## AgCoPd$_{4}$ (space group No. 123)
r²SCAN results
ρλ along the worst axis: 42.5 ×10⁻¹⁶ Ω m²

## AsSn$_{4}$Te$_{3}$ (space group No. 123)
r2SCAN+rVV10 results
ρλ along the worst axis: 48.7 ×10⁻¹⁶ Ω m²